Task: estimate the r2SCAN with half a core hole result for an O atom (neighbours Zn at 1.88 Å (which has 4 O), Ga at 1.93 Å (5 O), Zn at 1.93 Å (4 O)) in amorphous InGaZnO4 (cooled at 3 K/ps) (defect-free, quenched sample 3, 1 eV broadening, energy scale calibrated to ZnO's measured peak) (remark: such values missed their lab check; a learned potential made the glass).
Answer: O K-edge XANES onset energy at σ = 0.25 Mb 531.85 eV, center of mass of the O K-edge XAS spectrum between 528 and 548 eV 539.39 eV, O K-edge XAS peak position (1st of 3 peaks) 534.5 eV, O K-edge XAS peak position (peak 2 of 3) 540.8 eV and oxygen K-edge NEXAFS peak position (3rd peak out of 3) 545.3 eV